Ir$_{3}$Pt$_{2}$Al$_{5}$ (space group P4/mmm) by r²SCAN => volume per atom 13.9 Å³ per atom
CsLaS$_{2}$ (space group P6$_{3}$/mmc) by HSE06 (remark: without LO-TO splitting) => highest phonon wavenumber at q = 0 (without LO–TO splitting) 269 cm^-1
MnFeZn$_{2}$ (space group I4/mmm), pressurized to 3 GPa by vdW-DF => volume per atom 13.2 Å³ per atom
N (space group P6$_{3}$/mmc) by rev-vdW-DF2 (remark: doubtful: two programs disagree under rev-vdW-DF2) => volume per atom 21.9 Å³ per atom